Sr3AsBr3 (#221), neutral antisite Br on the As sublattice, 28-atom supercell, referenced to the pure elements / PET-OMat-S+D3(BJ) (machine-learned potential) / formation energy 0.40 eV
wurtzite cadmium(II) telluride, neutral Cd-site vacancy (V_Cd), Cd-rich limit, 36-atom supercell / DFT-PBE (remark: doubtful: it includes the strain energy of another functional's geometry) / formation energy 2.25 eV
ordered Hf0.5Zr0.5O2 (#7), neutral Hf-site vacancy (V_Hf), supercell size: 24 atoms, reference: pure elements / SevenNet-l3i5 (machine-learned potential) / formation energy 15.87 eV
GeSi2 (#12), neutral H interstitial defect (H_i), Si-rich limit, 36-atom supercell / optB86b-vdW (remark: doubtful: it includes the strain energy of another functional's geometry) / formation energy 1.52 eV